First-principles data

surface-bound CHCHN on aluminum-terminated Ni2Al3(10-11) by r2SCAN+rVV10//rev-vdW-DF2 (remark: the same calculation in rev-vdW-DF2 missed its lab check) => formation energy referenced to gas-phase CH4, NH3 and H2 1.67 eV